DFT results

1. Fe2P-type Pd2Ge: DFT-r2SCAN a 6.682 Å, cell length c 3.500 Å; vs experiment: a = 6.67 Å (C22)
2. Pt1 Rh1 Si1 (F-43m, #216), neutral Pt_Rh center, 48-atom host supercell: revTPSS electronic density of states near the Fermi level (within about 0.4 eV) 0.300 states/eV per atom
3. La2 O2 Sb1 (I4/mmm, #139), (101) slab, 7.7 Å thick film: OFR2 (remark: doubtful: it includes the strain energy of another functional's geometry) E_surf 0.8 J m⁻²
4. Ca1 Cd1 Cu4 Si2 Te8 (Amm2, #38): PET-OMat-S (machine-learned potential) incompressibility 45 GPa
5. ordered InTe0.5Se0.5 (P63mc, #186), free-standing 2D crystal, 2 layers thick: HSE06+D3 (remark: doubtful) ionization potential (IP) 6.1 eV
6. Br4 Ca1 Tl2 (C2/m, #12): DFT-PBEsol average electron effective mass 0.51 m_0
7. As1 La1 P5 Y5 (P1, #1): PET-MAD-S 1.6 (machine-learned potential) shear modulus (VRH average) 56.28 GPa, polycrystalline Young's modulus (Hill) 136.5 GPa, ω_max(Γ) of the simulation cell 290.0 cm-1, enthalpy of mixing ΔH_mix from the C2/m end members LaY5As6 and LaY5P6 -0.363 meV atom⁻¹, Hill-averaged Poisson ratio 0.212, polycrystalline longitudinal elastic wave velocity v_l 5.738 km/s
8. Pd3 Pt3 Ti2 (P63/mmc, #194), neutral Pd_Ti center (site 1 of 2), relative to the pure elements, supercell of 48 atoms: DFT-HSE06 (remark: doubtful: it includes the strain energy of another functional's geometry) ΔE_f 3.7 eV
9. Zr3NbC2N2 (R-3m), (11-20) surface, 4.8 Å film: DFT-r2SCAN E_surf 3.2 J m⁻²
10. Cu2ZnAlSe4 (I-42m), Cd substituting for Al, 1 in 4: TM (remark: doubtful: it includes the strain energy of another functional's geometry) substitution energy E_sub 1.6 eV
11. Ge2 La3 Ni2 (Immm, #71), (010) slab, 8.6 Å thick film: DFT-HSE06 work function 2.6 eV
12. δ-Pd2Al3, Ca_Pd center, 1 out of 18: DFT (LDA) (remark: doubtful: it includes the strain energy of another functional's geometry) substitution energy E_sub 3.7 eV